DFT results

Task: estimate the PBEsol result for OsIn₃ (P4₂/mnm).
Answer: mean atomic volume 22.3 Å³ per atom